Simulation summary

Compound & Space group & Functional & ΔE$_f$ [eV/atom] \\
\hline
Y2AsBi & P4/nmm & DFT (r2SCAN) & -1.01 \\